crystal & system & functional & remark & result \\
\hline
WO₂Cl₂ + SiH₄ → WH(O)(SiH₃O)Cl₂ (addition, gas phase) & - & ωB97M-V//ωB97X-D3(BJ) & - & Eckart tunnelling correction κ for the highest-energy TS at 100 °C 1.1; Eckart tunnelling correction κ for the highest-energy TS at 200 °C 1; Eckart tunnelling correction κ for the highest-energy TS at 300 °C 1; Eckart tunnelling correction κ for the highest-energy TS at 400 °C 1 \\
gas-phase reaction MoO2Br2 + cyclo[NHSiH2NHSiH2] → MoO(cyclo[NSiH2NHSiH2])(OH)Br2 & second reactant: a molecular model of a silazane ring of two Si; surface modeled: silicon nitride & ωB97M-V//ωB97X-D3(BJ) & - & Eckart tunnelling correction κ for the highest-energy TS at 100 °C 3.3; Eckart tunnelling correction κ for the highest-energy TS at 200 °C 2; Eckart tunnelling correction κ for the highest-energy TS at 300 °C 1.6; Eckart tunnelling correction κ for the highest-energy TS at 400 °C 1.4 \\
the gas-phase abstraction Ir(acac)(CO)2 + CH3 → Ir(CH3C(O)CHC(CH2)O)(CO)2 + CH4 & acac: acetylacetonate & ωB97M-V//ωB97X-D3(BJ) & - & Eckart tunnelling correction κ for the highest-energy TS at 100 °C 7; Eckart tunnelling correction κ for the highest-energy TS at 200 °C 3.1; Eckart tunnelling correction κ for the highest-energy TS at 300 °C 2.1; Eckart tunnelling correction κ for the highest-energy TS at 400 °C 1.7 \\
gas-phase ligand exchange via proton transfer TaF₅ + (CH₃)₃CNH₂ → Ta((CH₃)₃CNH)F₄ + HF & - & ωB97M-V//ωB97X-D3(BJ) & - & Eckart tunnelling correction κ for the highest-energy TS at 100 °C 1; Eckart tunnelling correction κ for the highest-energy TS at 200 °C 1; Eckart tunnelling correction κ for the highest-energy TS at 300 °C 1; Eckart tunnelling correction κ for the highest-energy TS at 400 °C 1 \\
gas-phase oxidative addition Mo(CH2CHCH2)Cp(CO) + H2O → MoH(CH2CHCH2)Cp(OH)(CO) & - & ωB97M-V//ωB97X-D3(BJ) & - & Eckart tunnelling correction κ for the highest-energy TS at 100 °C 3.3; Eckart tunnelling correction κ for the highest-energy TS at 200 °C 2; Eckart tunnelling correction κ for the highest-energy TS at 300 °C 1.6; Eckart tunnelling correction κ for the highest-energy TS at 400 °C 1.4 \\
gas-phase ligand exchange via proton transfer TaCl₅ + (CH₃)₃CNH₂ → Ta((CH₃)₃CNH)Cl₄ + HCl & - & ωB97M-V//ωB97X-D3(BJ) & - & Eckart tunnelling correction κ for the highest-energy TS at 100 °C 1.1; Eckart tunnelling correction κ for the highest-energy TS at 200 °C 1; Eckart tunnelling correction κ for the highest-energy TS at 300 °C 1; Eckart tunnelling correction κ for the highest-energy TS at 400 °C 1 \\
the gas-phase oxidative addition Rh(C2H4)(acac) + NH3 → RhH(C2H4)(acac)(NH2) & acac: acetylacetonate & ωB97M-V//ωB97X-D3(BJ) & - & Eckart tunnelling correction κ for the highest-energy TS at 100 °C 1.6; Eckart tunnelling correction κ for the highest-energy TS at 200 °C 1.3; Eckart tunnelling correction κ for the highest-energy TS at 300 °C 1.2; Eckart tunnelling correction κ for the highest-energy TS at 400 °C 1.2 \\
gas-phase reaction SiCl3(CH2CH2CH3) + Si(NH2)(OSiH3)3 → Si(OSiH3)3(NHSiCl2(CH2CH2CH3)) + HCl & second reactant: a molecular model of an amino group on oxide; surface modeled: silicon oxynitride & ωB97M-V//ωB97X-D3(BJ) & - & Eckart tunnelling correction κ for the highest-energy TS at 100 °C 1; Eckart tunnelling correction κ for the highest-energy TS at 200 °C 1; Eckart tunnelling correction κ for the highest-energy TS at 300 °C 1; Eckart tunnelling correction κ for the highest-energy TS at 400 °C 1 \\
gas-phase silylation reaction MoF₅ + SiH₄ → Mo(SiH₃)F₄ + HF & - & ωB97M-V//ωB97X-D3(BJ) & - & Eckart tunnelling correction κ for the highest-energy TS at 100 °C 2; Eckart tunnelling correction κ for the highest-energy TS at 200 °C 1.5; Eckart tunnelling correction κ for the highest-energy TS at 300 °C 1.3; Eckart tunnelling correction κ for the highest-energy TS at 400 °C 1.2 \\
the gas-phase insertion MoO2Br2 + SiF2 → MoO2(SiBrF2)Br & - & ωB97M-V//ωB97X-D3(BJ) & - & Eckart tunnelling correction κ for the highest-energy TS at 100 °C 1; Eckart tunnelling correction κ for the highest-energy TS at 200 °C 1; Eckart tunnelling correction κ for the highest-energy TS at 300 °C 1; Eckart tunnelling correction κ for the highest-energy TS at 400 °C 1 \\
metathesis reaction Zn(CH₃)₂ + SiH₂Cl₂ → Zn(CH₃)Cl + SiH₂ClCH₃ in the gas phase & - & ωB97M-V//ωB97X-D3(BJ) & - & Eckart tunnelling correction κ for the highest-energy TS at 100 °C 1; Eckart tunnelling correction κ for the highest-energy TS at 200 °C 1; Eckart tunnelling correction κ for the highest-energy TS at 300 °C 1; Eckart tunnelling correction κ for the highest-energy TS at 400 °C 1 \\
gas-phase reaction SiH₂I₂ + N₂H₄ → SiH₂INHNH₂ + HI & - & ωB97M-V//ωB97X-D3(BJ) & - & Eckart tunnelling correction κ for the highest-energy TS at 100 °C 1; Eckart tunnelling correction κ for the highest-energy TS at 200 °C 1; Eckart tunnelling correction κ for the highest-energy TS at 300 °C 1; Eckart tunnelling correction κ for the highest-energy TS at 400 °C 1 \\
O-transfer channel of the gas-phase Ni(CO)₃ + N₂O reaction leading to NiO(CO)₃ + N₂ & - & ωB97M-V//ωB97X-D3(BJ) & - & Eckart tunnelling correction κ (triplet path, highest transition state, 100 °C) 1; Eckart tunnelling correction κ (triplet path, highest transition state, 200 °C) 1; Eckart tunnelling correction κ (triplet path, highest transition state, 300 °C) 1; Eckart tunnelling correction κ (triplet path, highest transition state, 400 °C) 1 \\
gas-phase reaction Si(CH3)3(NHSi(CH3)3) + Si(NH2)(OSiH3)3 → Si(CH3)3(NHSi(OSiH3)3) + Si(CH3)3(NH2) & second reactant: a molecular model of an amino group on oxide; surface modeled: silicon oxynitride & ωB97M-V//ωB97X-D3(BJ) & - & Eckart tunnelling correction κ for the highest-energy TS at 100 °C 1; Eckart tunnelling correction κ for the highest-energy TS at 200 °C 1; Eckart tunnelling correction κ for the highest-energy TS at 300 °C 1; Eckart tunnelling correction κ for the highest-energy TS at 400 °C 1 \\
gas-phase reaction In(CH₃)₃ + N₂H₄ → In(NH₂NH)(CH₃)₂ + CH₄ & - & ωB97M-V//ωB97X-D3(BJ) & - & Eckart tunnelling correction κ for the highest-energy TS at 100 °C 7.1; Eckart tunnelling correction κ for the highest-energy TS at 200 °C 3; Eckart tunnelling correction κ for the highest-energy TS at 300 °C 2; Eckart tunnelling correction κ for the highest-energy TS at 400 °C 1.7 \\
the gas-phase oxidative addition W(CO)5 + CH4 → WH(CH3)(CO)5 & - & ωB97M-V//ωB97X-D3(BJ) & - & Eckart tunnelling correction κ for the highest-energy TS at 100 °C 1.4; Eckart tunnelling correction κ for the highest-energy TS at 200 °C 1.2; Eckart tunnelling correction κ for the highest-energy TS at 300 °C 1.2; Eckart tunnelling correction κ for the highest-energy TS at 400 °C 1.1 \\
abstraction MoOF₄(g) + CH₃(g) → MoOF₃(g) + CH₃F(g) & - & ωB97M-V//ωB97X-D3(BJ) & - & Eckart tunnelling correction κ for the highest-energy TS at 100 °C 1.6; Eckart tunnelling correction κ for the highest-energy TS at 200 °C 1.3; Eckart tunnelling correction κ for the highest-energy TS at 300 °C 1.2; Eckart tunnelling correction κ for the highest-energy TS at 400 °C 1.1 \\
gas-phase reaction RuCp2 + Si(NH2)4 → Ru(NHSi(NH2)3)Cp + CpH & second reactant: a molecular model of an amino group; surface modeled: silicon nitride & ωB97M-V//ωB97X-D3(BJ) & another of the model's groups binds in the highest saddle, which may lie too low & Eckart tunnelling correction κ for the highest-energy TS at 100 °C 1; Eckart tunnelling correction κ for the highest-energy TS at 200 °C 1; Eckart tunnelling correction κ for the highest-energy TS at 300 °C 1; Eckart tunnelling correction κ for the highest-energy TS at 400 °C 1 \\
the gas-phase protolysis SiCl(CH3)3 + HCl → SiCl2(CH3)2 + CH4 & - & ωB97M-V//ωB97X-D3(BJ) & - & Eckart tunnelling correction κ for the highest-energy TS at 100 °C 1.1; Eckart tunnelling correction κ for the highest-energy TS at 200 °C 1.1; Eckart tunnelling correction κ for the highest-energy TS at 300 °C 1; Eckart tunnelling correction κ for the highest-energy TS at 400 °C 1 \\
the gas-phase protolysis MoF6 + N2H4 → Mo(NH2NH)F5 + HF & - & ωB97M-V//ωB97X-D3(BJ) & - & Eckart tunnelling correction κ for the highest-energy TS at 100 °C 1; Eckart tunnelling correction κ for the highest-energy TS at 200 °C 1; Eckart tunnelling correction κ for the highest-energy TS at 300 °C 1; Eckart tunnelling correction κ for the highest-energy TS at 400 °C 1 \\
abstraction Al(C₂H₅)₃(g) + CH₃(g) → Al(CH₃CH)(C₂H₅)₂(g) + CH₄(g) & - & ωB97M-V//ωB97X-D3(BJ) & - & Eckart tunnelling correction κ for the highest-energy TS at 100 °C 4.8; Eckart tunnelling correction κ for the highest-energy TS at 200 °C 2.5; Eckart tunnelling correction κ for the highest-energy TS at 300 °C 1.9; Eckart tunnelling correction κ for the highest-energy TS at 400 °C 1.6 \\
gas-phase silylation reaction TiBr₄ + Si₂H₆ → Ti(SiH₃)Br₃ + SiH₃Br & - & ωB97M-V//ωB97X-D3(BJ) & - & Eckart tunnelling correction κ for the highest-energy TS at 100 °C 1; Eckart tunnelling correction κ for the highest-energy TS at 200 °C 1; Eckart tunnelling correction κ for the highest-energy TS at 300 °C 1; Eckart tunnelling correction κ for the highest-energy TS at 400 °C 1 \\
gas-phase ligand exchange Pt(MeCp)(CH3)3 + AlH3 → PtH(CH3)3 + AlH2(MeCp) & - & ωB97M-V//ωB97X-D3(BJ) & - & Eckart tunnelling correction κ for the highest-energy TS at 100 °C 1; Eckart tunnelling correction κ for the highest-energy TS at 200 °C 1; Eckart tunnelling correction κ for the highest-energy TS at 300 °C 1; Eckart tunnelling correction κ for the highest-energy TS at 400 °C 1 \\
gas-phase reaction CoCp(CO)2 + Si(OH)(NH2)3 → Co(OSi(NH2)3)(CO)2 + CpH & second reactant: a molecular model of a silanol on nitride; surface modeled: silicon nitride & ωB97M-V//ωB97X-D3(BJ) & another of the model's groups binds in the highest saddle, which may lie too low & Eckart tunnelling correction κ (triplet path, highest transition state, 100 °C) 1.7; Eckart tunnelling correction κ (triplet path, highest transition state, 200 °C) 1.4; Eckart tunnelling correction κ (triplet path, highest transition state, 300 °C) 1.3; Eckart tunnelling correction κ (triplet path, highest transition state, 400 °C) 1.2 \\